Calculated properties

compound	symmetry	system	theory	remark	average electron effective mass [mₑ]
tetragonal LaSiGeTaO8	I-4m2	+0.75% equibiaxial strain in (100)	PBE	doubtful	2.28
rocksalt SrSe	-	-	PBEsol	-	0.37
TaNb2AsO10	Pm	-3% uniaxial strain along [010], other dimensions held	LDA	doubtful: the gap is so narrow that the bands may be inverted	0.80
pyrochlore Y2Mn2O7	-	+1% equibiaxial strain in (110)	PBEsol	doubtful	1.09